Computed values

1. L12 ScPd3 in Pm-3m: r2SCAN + spin-orbit coupling + Boltzmann transport (remark: the same calculation in r2SCAN missed its lab check) ρ_ph(295 K) 11.9 uOhm cm, ρ_ph(373 K) 15.0 uOhm cm, ρ_ph(673 K) 25.0 uOhm cm